Computed values

According to DFT (r2SCAN), TiSnS2Se2 in Pm, monoclinic (under 6 GPa) has a mean density of states in a window of roughly ±0.2 eV centred on E_F of 0.195 states/eV per atom.

According to BEEF-vdW, Ni2InSn in P6_3/mmc, hexagonal has an atomic volume of 17 Å3/atom.